- CoRh3Sb4S4 in R3, No. 146: r2SCAN meta-GGA formation energy -0.6 eV per atom
- WSb2 (tungsten antimonide) in I4/mcm, No. 140: PET-OMAD-S (machine-learned potential) formation energy 0.3 eV per atom
- InCoI3 (indium cobalt iodide) in C2/m, No. 12: r2SCAN+rVV10 formation energy -0.6 eV per atom
- Sr4As2O in I4mm, No. 107: WC (remark: doubtful: it includes the strain energy of another functional's geometry) formation energy -1.6 eV per atom
- Ni2In-type Mn2Sn, FM: DFT (PBEsol) formation energy 0.2 eV per atom
- Nb3Sb2 (niobium antimonide) in R-3m, No. 166: r2SCAN meta-GGA formation energy -0.3 eV per atom
- VMo2 in P-3m1: SCAN formation energy -0.1 eV per atom
- Ta11Mo intermetallic in Cmmm, No. 65: MACE-MPA-0 (machine-learned potential) formation energy 0.0 eV per atom
- GaPO4 (gallium orthophosphate) in C2/m, No. 12: DFT (PBEsol) formation energy -1.9 eV per atom; vs lab value: GaPO4 (trigonal, P3121): formation enthalpy = -1413 kJ/mol
- Ga2GeTe4 in I-4m2: DFT (PBEsol) formation energy -0.1 eV per atom
- BaRhAsO6 in P-31c, No. 163: MACE-MPA-0 (machine-learned potential) formation energy -1.6 eV per atom
- ZrTaTi2V2Ru2 in P-4m2, No. 115: HSE06 hybrid DFT formation energy -0.5 eV per atom
- YCo2P2 (yttrium cobalt phosphide) in I4/mmm, No. 139: r2SCAN-L (remark: doubtful: it includes the strain energy of another functional's geometry) formation energy -1.0 eV per atom
- Cd3Al2S5Se in R3: r2SCAN meta-GGA formation energy -1.0 eV per atom
- Ta2TiSiC4 in P3m1, No. 156, P3m1 ordering, 30% unlike pairs: rSCAN (remark: doubtful: it includes the strain energy of another functional's geometry) formation energy -0.2 eV per atom
- Ca3Mo2O7 (calcium molybdenum oxide) in I4/mmm, No. 139: HSE06 hybrid DFT (remark: doubtful: it includes the strain energy of another functional's geometry) formation energy -2.4 eV per atom
- HfTi2N3 (hafnium titanium nitride) in P2_1/m, No. 11: DFT (PBEsol) formation energy -1.9 eV per atom
- AlGa4NSb4 in R3m, No. 160: DFT-LDA (remark: doubtful: it includes the strain energy of another functional's geometry) formation energy 0.0 eV per atom
- AgGaTe2 in F-43m: PET-OMAD-S (machine-learned potential) formation energy -0.1 eV per atom; vs lab value: AgGaTe2 (I-42d): formation enthalpy = -119.6 kJ/mol, or -0.3099 eV/atom (298 K, EMF)
- K2SBr3F3 in Fmm2, No. 42: SCAN formation energy -1.6 eV per atom
- Pt5IrGe3 (platinum iridium germanide) in Amm2, No. 38: DFT (PBEsol) formation energy -0.3 eV per atom
- U2Cu4Sb5 (uranium copper antimonide) in I4/mmm, No. 139: PBEsol+D3(BJ) formation energy -0.1 eV per atom
- Ba4Sn in I4/m: HSE06 hybrid DFT formation energy -0.3 eV per atom
- CrMn3 in Pm-3m: MS-PBEl formation energy 0.3 eV per atom